Calculated properties

RhAl [Pm-3m], P trapped at a vacancy of Al / r2SCAN (remark: not checked against measurements; the small cell strains the interstitial, raising its energy) / log₁₀(N_vac/N_host) for a trapped P fraction of 0.5 at T = 100 °C: -69.3 / log₁₀(N_vac/N_host) for a trapped P fraction of 0.5 at T = 400 °C: -38.4 / log₁₀(N_vac/N_host) for a trapped P fraction of 0.5 at T = 800 °C: -24.1